Computed values

crystal  symmetry  method  result
UHBrCl  R3m, rhombohedral  r²SCAN+rVV10  mean Bader charge (U) 1.95 e; mean Bader charge (H) -0.60 e; mean Bader charge (Br) -0.65 e; mean Bader charge (Cl) -0.71 e
Bi2ZnNiO6  P2_1/c, monoclinic  HSE  sizes of the largest moments within atomic spheres (Ni) 1.70 μB; sizes of the largest moments within atomic spheres (O) 0.14 μB
Ag2HfF6  C2/c  r²SCAN  field gradient Vzz (Ag) 5.54 ×10²¹ V/m²; field gradient's asymmetry (Ag) 0.47; field gradient Vzz (Hf) 20.7 ×10²¹ V/m²; field gradient's asymmetry (Hf) 0.82; quadrupole coupling size (Hf) 1684 MHz; highest NQR line (Hf) 335 MHz
MnF5  P2_1, monoclinic  r²SCAN+U+rVV10  volume 12.2 Å³ per atom
LiSc5S8  F-43m, cubic  r²SCAN  volume 21.7 Å³ per atom
K3PoS2  P-62m, hexagonal  r²SCAN+rVV10  states at the Fermi level 0.24 per eV per atom
ZrNbCu  P4/nmm, tetragonal  r²SCAN  mean interband ε2 from 800 to 2500 nm 34
Ca2TiGeO6  P4/mmm, tetragonal  r²SCAN  formation energy -2.92 eV per atom
C5H15NO6P2  P-1  r²SCAN+rVV10  bulk modulus 13 GPa
Sr2Cu2ZnO2S2  I4/mmm, tetragonal  r²SCAN  electron density of states mass 0.23 m_e; effective density of conduction states at 300 K 2.8e+18 per cm³; distance to the next conduction band 1.17 eV; hole mass 0.73 m_e; hole density of states mass 1.8 m_e; effective density of valence states at 300 K 5.8e+19 per cm³
Ca6Ag2P  P2_1/c, monoclinic  r²SCAN  states at the Fermi level per eV per atom of its element (Ca 3d) 0.37; states at the Fermi level per eV per atom of its element (Ag 4d) 0.015; states at the Fermi level per eV per atom of its element (P 3p) 0.13
Sc2Zn2Ga  P4/mbm, tetragonal  r²SCAN  mean Bader basin volume (Sc) 12.5 Å³; mean Bader basin volume (Zn) 21.0 Å³; mean Bader basin volume (Ga) 23.9 Å³
KHIF  Cm, monoclinic  r²SCAN+rVV10  distance to the next valence band 0.00 eV
KCr2O4  P2/m, monoclinic  HSE  calculated band gap 0.50 eV
Sr3Ga2GeSi  Imm2  r²SCAN  elastic constant (C11) 119 GPa; elastic constant (C12) 16.7 GPa; elastic constant (C13) 21.1 GPa; elastic constant (C22) 85.8 GPa; elastic constant (C23) 23.2 GPa; elastic constant (C33) 93.5 GPa
CoTiTaO6  P4_2nm, tetragonal  r²SCAN+U  quadrupole coupling size (Ti) 11.6 MHz; highest NQR line (Ti) 2.31 MHz; field gradient Vzz (Ta) -16.0 ×10²¹ V/m²; field gradient's asymmetry (Ta) 0.44; quadrupole coupling size (Ta) 1225 MHz; highest NQR line (Ta) 257 MHz
MgRhPt2B  P4/mmm  r²SCAN  mean Bader basin volume (Mg) 5.7 Å³; mean Bader basin volume (Rh) 17.9 Å³; mean Bader basin volume (Pt) 20.8 Å³; mean Bader basin volume (B) 5.4 Å³
Ca3Ni2Rh2As4  P-3m1, trigonal  r²SCAN  colour CIELAB (L*) 75; colour CIELAB (a*) -10; colour CIELAB (b*) 7; colour CIELAB (C*) 12
C20H28N4NiO14  P-1, triclinic  r²SCAN+rVV10 shifted to the HSE06 gap  onset of direct absorption at 1 per μm 4.25 eV; calculated onset above band gap 0.01 eV; onset of direct absorption at 10 per μm 4.99 eV; direct absorption at 589 nm 0.00 per μm; efficiency of an ideal solar cell 0.5 μm thick by direct absorption 0.0 %
Cs2Mo15S19  R-3c, rhombohedral  r²SCAN  formation energy -0.89 eV per atom
Ti2MnNi2Al5  P4/mbm, tetragonal  r²SCAN  nearest neighbours (Ni–Al) 2.39 Å; nearest neighbours (Ti–Ni) 2.49 Å; nearest neighbours (Mn–Al) 2.69 Å
Sr3Pd4Ge2  C2/m, monoclinic  r²SCAN  states at the Fermi level per eV per atom of its element (Sr 4d) 0.34; states at the Fermi level per eV per atom of its element (Pd 4d) 0.26; states at the Fermi level per eV per atom of its element (Ge 4s) 0.055; states at the Fermi level per eV per atom of its element (Ge 4p) 0.77
SrEu2SbI3  P4/mmm  r²SCAN+rVV10  states at the Fermi level per eV per atom of its element (Sr 4d) 0.003; states at the Fermi level per eV per atom of its element (Eu 5d) 0.005; states at the Fermi level per eV per atom of its element (Eu 4f) 0.034; states at the Fermi level per eV per atom of its element (Sb 5s) 0.00; states at the Fermi level per eV per atom of its element (Sb 5p) 0.008; states at the Fermi level per eV per atom of its element (I 5p) 0.001
Rh2Ir2Pt  P-3m1  r²SCAN  interband ε2 (3 eV) 20; interband ε2 (5 eV) 5.1